DFT results

Calculations on the etch step (*N)2(*NH)ZrF + HF(g) + H2O(g) → (*N)2ZrF2···*NH2 + H2O(g) (HF adding across the Zr-N back bond (to *NH), with H2O as the proton's relay; Zr in place of the reacting Si atom; the site also has a dative bond to *NH) on β-Si3N4(0001) with 6.0 × 10¹⁴ NH2/cm² and 6.0 × 10¹⁴ NH/cm² (1.50 nm² supercell) with HSE06-D3(BJ)//r2SCAN+rVV10 yield a calculated gap of the thin slab with its surface states (before the step) of 4.34 eV, a highest occupied level of the slab (before the step, relative to vacuum) of -5.15 eV, a lowest unoccupied level of the slab (before the step, relative to vacuum) of -0.80 eV, a calculated gap of the thin slab with its surface states (after the step, with any gaseous product gone) of 4.49 eV, a highest occupied level of the slab (after the step, with any gaseous product gone, relative to vacuum) of -5.35 eV and a lowest unoccupied level of the slab (after the step, with any gaseous product gone, relative to vacuum) of -0.86 eV.

Calculations on the etch step (*Si)(*SiH)SiF2 + HF(g) → (*SiH)SiF3 + *SiH (HF breaking the Si-Si back bond; once the site has reacted with 1 HF) on H-Si(110) surface with each top Si atom singly terminated (1.25 nm² supercell) with HSE06-D3(BJ)//r2SCAN+rVV10 (remark: its k-points omit Γ, so the gap may be too wide) yield a calculated gap of the thin slab with its surface states (before the step) of 2.49 eV, a highest occupied level of the slab (before the step, relative to vacuum) of -5.75 eV, a lowest unoccupied level of the slab (before the step, relative to vacuum) of -3.26 eV, a calculated gap of the thin slab with its surface states (at the transition state) of 2.37 eV and a calculated gap of the thin slab with its surface states (with the products adsorbed) of 2.55 eV.

Calculations on the etch step (*O)2Si(OH)2 + H2O(g) + NH3(g) → (*O)Si(OH)3 + *OH + NH3(g) (H2O breaking the Si-O back bond, with NH3 as the proton's relay; once the site has reacted with 1 H2O) on amorphous SiO2 with a surface OH density of 4.1 nm⁻² (Si center with Si-O distances of 1.61, 1.63, 1.63 and 1.63 Å before reaction, 1.63 Å bond cleaved, 1.45 nm² simulation cell) with HSE06-D3(BJ)//r2SCAN+rVV10 (remark: one patch of a glass that a learned potential made; one site of one small amorphous model; the surface is metastable, as it has a lower form) yield a calculated gap of the thin slab with its surface states (before the step) of 7.39 eV, a highest occupied level of the slab (before the step, relative to vacuum) of -9.03 eV, a lowest unoccupied level of the slab (before the step, relative to vacuum) of -1.64 eV, a calculated gap of the thin slab with its surface states (after the step, with any gaseous product gone) of 7.46 eV, a highest occupied level of the slab (after the step, with any gaseous product gone, relative to vacuum) of -9.08 eV and a lowest unoccupied level of the slab (after the step, with any gaseous product gone, relative to vacuum) of -1.62 eV.

Calculations on the etch step (*Ge)(*GeH)2GeH + NH3(g) → (*Ge)(*GeH)GeH(NH2) + *GeH2 (NH3 breaking the Ge-Ge chain bond) on H-Ge(110) surface with each top Ge atom singly terminated (1.36 nm² supercell) with HSE06-D3(BJ)//r2SCAN+rVV10 (remark: its k-points omit Γ, so the gap may be too wide) yield a calculated gap of the thin slab with its surface states (before the step) of 2.47 eV, a highest occupied level of the slab (before the step, relative to vacuum) of -5.13 eV, a lowest unoccupied level of the slab (before the step, relative to vacuum) of -2.66 eV, a calculated gap of the thin slab with its surface states (at the transition state) of 2.43 eV and a calculated gap of the thin slab with its surface states (with the products adsorbed) of 2.44 eV.

With HSE06-D3(BJ)//r2SCAN+rVV10, we obtain for the etch step *AlF + *NH + HCl(g) → *AlF-Cl + *NH-H (HCl splitting its H-Cl bond over AlF and NH) on AlN(10-10), with one F on each top Al and one H on each top N (0.93 nm² cell) a calculated gap of the thin slab with its surface states (before the step) of 6.05 eV, a highest occupied level of the slab (before the step, relative to vacuum) of -9.18 eV, a lowest unoccupied level of the slab (before the step, relative to vacuum) of -3.14 eV, a calculated gap of the thin slab with its surface states (at the transition state) of 6.04 eV and a calculated gap of the thin slab with its surface states (with the products adsorbed) of 6.03 eV.

With HSE06-D3(BJ)//r2SCAN+rVV10, we obtain for the reaction AlMe3 → AlMe2* + Me* (dissociative adsorption) on unpassivated a-InGaZnO4 surface (1.16 nm² surface cell) (remark: one patch of a glass that a learned potential made) a calculated gap of the thin slab with its surface states (before the step) of 2.99 eV, a highest occupied level of the slab (before the step, relative to vacuum) of -8.02 eV, a lowest unoccupied level of the slab (before the step, relative to vacuum) of -5.03 eV and a calculated gap of the thin slab with its surface states (with the products adsorbed) of 2.29 eV.

With HSE06-D3(BJ)//r2SCAN+rVV10, we obtain for the etch step (*Ge)SiCl3 → *GeCl + SiCl2(g) (SiCl2 leaving; once the site has reacted with 2 Cl2) on Si0.5Ge0.5(100)-2×1 with one Cl saturating the dangling bond of each dimer atom (at the Si that starts bonded to Cl at 2.07, Cl at 2.07, Cl at 2.08, Cl at 2.69 and Ge at 2.55 Å, whose 2.07 Å bond breaks, whose 2.55 Å bond breaks, 1.22 nm² cell) (remark: includes the strain of a crowded layer; its k-points omit Γ, so the gap may be too wide; one random arrangement of the alloy) a calculated gap of the thin slab with its surface states (before the step) of 1.97 eV, a highest occupied level of the slab (before the step, relative to vacuum) of -6.76 eV, a lowest unoccupied level of the slab (before the step, relative to vacuum) of -4.78 eV and a calculated gap of the thin slab with its surface states (at the transition state) of 1.68 eV.